crystal & system & functional & remark & ionisation energy (from the bulk band edge, face with the higher vacuum level) [eV] & ionisation energy (from the bulk band edge, face with the lower vacuum level) [eV] \\
\hline
a free-standing (110) film of 8 cation layers cut from monoclinic (P21/c) Hf0.5Zr0.5O2 & Hf and Zr in alternate planes, with 1 × (O added as a peroxide) on each face per 38 Å² cell & r2SCAN+rVV10 & the same calculation in HSE06 missed its lab check; the k-mesh can miss a band edge & 6.64 & 6.55 \\